With DFT-r2SCAN, we obtain for CaLaBe2Si2 (P-3m1, trigonal) a density of 3.54 g/cm³, an energy above competing phases of 35 meV/atom, a cohesive energy of 4.33 eV/atom and a states at Fermi level of 0.28 per eV per atom.